First-principles data

formula & system & theory & remark & log10 of the net turnover frequency in s⁻¹ at 150 °C, neglecting competing reactions & log10 of the net turnover frequency in s⁻¹ at 250 °C, neglecting competing reactions & log10 of the net turnover frequency in s⁻¹ at 350 °C, neglecting competing reactions \\
\hline
a-Si₃N₄ with 4.3 NH₂/nm² and 4.3 NH/nm² & reaction [C4H8O]* + Ru(chd)(CO)3 → [C4H8O]Ru(chd)(CO)2* + CO (Ru(chd)(CO)3 = tricarbonyl(1,3-cyclohexadiene)ruthenium) at a full inhibitor layer of butanal (bound by butanal → C4H8O*; 0.9 per nm²), supercell area 1.16 nm², p_gas = 10 Pa & transition-state theory on HSE06-D3(BJ)//r²SCAN+rVV10 & not checked against measurements; a structure isn't fully relaxed; from a constrained structure, not a true saddle; its edge-sharing tetrahedra may be unusually reactive; one patch of a glass that a learned potential made; the final products' energy is unknown; the slab has a lower form; with estimated vibrations & -43.4 & -35.3 & -29.8 \\